DFT results

- hexagonal C₂GaGeMn₄ [P-6m2]: DFT (r2SCAN) plasma frequency 2.91 eV, rms Fermi velocity 3.72 ×10⁵ m/s, resistivity times mean free path 24.4 ×10⁻¹⁶ Ω m², lowest plasma frequency 2.18 eV, highest plasma frequency 3.22 eV, resistivity times mean free path along best axis 20.4 ×10⁻¹⁶ Ω m²
- ScZr2Cu4Si4 [Immm]: DFT (r2SCAN) interband ε2 (3 eV) 18, interband ε2 (5 eV) 10
- monoclinic AgSi₂Y₂ [C2/m]: DFT (r2SCAN) log moment slope with log volume 0.37, hydrostatic bulk modulus 92.9 GPa
- orthorhombic CaCu₁₀Hf [Pmmm]: DFT (r2SCAN) interband ε2 (3 eV) 8.8, interband ε2 (5 eV) 5.6
- tetragonal Co₂CuNi₃ [P4/mmm]: DFT (r2SCAN) unscreened plasma energy of free electrons 6.80 eV, least unscreened plasma energy over polarisations 6.51 eV, lowest plasmon 11.59 eV, plasmonic quality −ε1/ε2 at 633 nm 0.61, sunlight absorbed by an opaque piece 28 %, daylight through a 10 nm film 21 %
- orthorhombic K₃O₇PuSi₂ [Cmcm]: r2SCAN+U magnetic moment 0.38 μB per atom
- tetragonal Ba₂CrO₆Sn [I4/mmm]: hybrid DFT (HSE06) sizes of the largest moments within atomic spheres (Cr) 1.72 μB
- CsPb(CO3)F [P-6m2]: DFT (r2SCAN) electrons per atom (filled shells, C 2p) 1.4, band centre from the valence band top (filled shells, C 2p) -5.84 eV, electrons per atom (filled shells, O 2p) 4.8, band centre from the valence band top (filled shells, O 2p) -3.17 eV, electrons per atom (filled shells, F 2p) 5.7, band centre from the valence band top (filled shells, F 2p) -2.98 eV
- cubic NbRhZn₂ [F-43m]: DFT (r2SCAN) volume 14.7 Å³ per atom
- hexagonal LiSbZn [P6₃mc]: DFT (r2SCAN) energy above hull 0.0 meV/atom, cohesive energy 2.32 eV/atom, density 5.31 g/cm³, formation energy with spin-orbit coupling -0.451 eV/atom; vs observed: density = 5.222 g/cm³ (GaGeLi type)
- YAuZnGa2 [I-4m2]: DFT (r2SCAN) elastic constant (C11) 150 GPa, elastic constant (C12) 50.0 GPa, elastic constant (C13) 85.5 GPa, elastic constant (C33) 157 GPa, elastic constant (C44) 42.4 GPa, elastic constant (C66) 35.6 GPa
- Sc2TiGa9 [P4/mmm]: DFT (r2SCAN) quadrupole coupling size (Ti) 5.77 MHz, highest NQR line (Ti) 1.24 MHz
- Hf2FeSi [Cmcm]: DFT (r2SCAN) log moment slope with log volume 3.96, hydrostatic bulk modulus 143 GPa
- orthorhombic BrCl₃K₂Pd [Amm2]: r2SCAN+rVV10 mean Bader charge (K) 0.86 e, mean Bader charge (Pd) 0.58 e, mean Bader charge (Br) -0.50 e, mean Bader charge (Cl) -0.60 e
- orthorhombic CrIn₂Se₄ [Imma]: r2SCAN+rVV10 formation energy -0.69 eV per atom
- cubic AuLi₂Sb [F-43m]: DFT (r2SCAN) formation energy -0.58 eV per atom